First-principles data

| Crystal | Space group | Case | Theory | Remark | Result |
|---|---|---|---|---|---|
| Zr$_{2}$V$_{3}$Ir | R$\bar{3}$m | $\mathrm{Ta_{V}}$ center, 1/12 substitution | DFT-PBEsol | - | density of states within about 0.4 eV of the Fermi level 0.881 states/eV per atom |
| Ge$_{7}$S$_{2}$Se$_{3}$Te$_{2}$ | Cm | neutral $\mathrm{V_{S}}$ center (site 2 of 2), 42-atom simulation cell, with respect to the elemental phases | PET-MAD-S 1.6 (machine-learned potential) | - | formation energy 1.66 eV |
| Hf$_{4}$NiSi | I422 | $\mathrm{Au_{Ni}}$ center, 1/4 substitution | BEEF-vdW | doubtful: the average over energy may be far from the value at the Fermi level itself, and can even change the other way | density of states within about 0.4 eV of the Fermi level 1.053 states/eV per atom |
| Y$_{3}$C | - | (11$\bar{2}$0) slab, thickness of about 7 Å, with substitution of the outermost Y by La | DFT-PBEsol | - | mean distance to the nearest neighbour 2.556 Å; height between the outermost atoms 5.763 Å; distance from a replaced site to the nearest atom of the rest of the film 2.323 Å |
| Ca$_{2}$Pd$_{2}$Cu | Fdd2 | - | DFT-PBEsol | - | bulk modulus 66 GPa |
| (100)-oriented YAu$_{3}$Ga$_{2}$ surface | C2/m | thickness t = 22.9 Å | DFT-r2SCAN | - | work function 4.50 eV |
| Ti2RuPt5 | Pbam | neutral Pt-on-Ru antisite, 32-atom cell, from the pure elements | DFT-PBEsol | - | formation energy -0.54 eV |
| K$_{2}$Li$_{2}$PbO$_{4}$ | C2/m | - | DFT-PBEsol | - | formation energy -1.52 eV per atom |
| SrPtGa$_{6}$ | P4/mmm | - | DFT-PBEsol | - | density of states within about 0.4 eV of the Fermi level 0.292 states/eV per atom |
| (11$\bar{2}$0)-oriented MoRuGe surface | P$\bar{6}$m2 | thickness t = 6.3 Å | DFT-HSE06 | - | work function 4.55 eV |
| (010)-oriented Ba$_{2}$HgAsSb surface | P2$_{1}$/m | thickness t = 7.1 Å | DFT-PBEsol | - | electron affinity 3.06 eV |
| HfTiNbSn | - | (110) slab, thickness of about 12 Å, with substitution of the outermost Sn by Al | DFT-HSE06 | - | calculated band gap 0.00 eV |
| (100)-oriented LuScO$_{3}$ surface | Pnma | thickness t = 8.4 Å | DFT-PBEsol | - | ionization potential 5.85 eV |
| HfZr$_{2}$B$_{6}$ | P$\bar{3}$1m | neutral $\mathrm{V_{Zr}}$ center, cell size N$_{atoms}$ = 27 | DFT-r2SCAN | - | density of states within about 0.4 eV of the Fermi level 0.174 states/eV per atom |
| PVS4 | P-1 | neutral S interstitial, 36-atom cell | r²SCAN+D3(BJ) | - | density of states within about 0.4 eV of the Fermi level 0.299 states/eV per atom; net spin moment of the cell 0.040 μB; largest spin moment on one atom 1.584 μB |
| Nb2Pd | Fmmm | - | DFT-PBEsol | - | volume 16.4 Å³ per atom |